First-principles data

| Crystal | Space group | System | Theory | Result |
|---|---|---|---|---|
| tetragonal hafnium dioxide | P4_2/nmc, no. 137 | ε_biax = +1.2% in the (100) plane | r2SCAN meta-GGA | energy relative to the unstrained cell 2.808 meV/atom; mean in-plane stress, positive in tension 3.272 GPa |
| orthorhombic Ba2PbF6 | Immm, no. 71 | - | r2SCAN meta-GGA | formation energy -3.6 eV per atom |
| monoclinic PbSn2ZnSe2S2 | Cm, no. 8 | - | HSE06 hybrid DFT | volume 27 Å³ per atom |
| tetragonal Fe3GeAl2 | P4/mmm, no. 123 | - | DFT (PBEsol) | formation energy -0.3 eV per atom |
| tetragonal Y3Ru2Au | P4/mmm, no. 123 | - | r2SCAN meta-GGA | volume 21 Å³ per atom |
| cubic Li2PdGa | F-43m, no. 216 | - | PET-OMAD-S (machine-learned potential) | shear modulus (Hill average) 27.65 GPa; Young's modulus (Hill average) 73.64 GPa; elastic constant C11 87.72 GPa; elastic constant C12 65.33 GPa; elastic constant C44 49.82 GPa; Poisson's ratio (Hill average) 0.331 |
| monoclinic Cd5ZnSe2S2Te2 | Cm, no. 8 | - | Stillinger-Weber (force field) | shear modulus (Hill average) 29.76 GPa; Young's modulus (Hill average) 75.72 GPa; highest zone-centre vibration of the computed cell 402.1 cm⁻¹; energy of mixing from Cd5ZnSe4Te2 and Cd5ZnS4Te2 in the Cm structure -1.107 meV/atom; Poisson's ratio (Hill average) 0.272; longitudinal speed of sound in a polycrystal 4.155 km/s |
| tetragonal K2Na2SSe | P4mm, no. 99 | - | AK13 | electron effective mass 0.50 electron masses |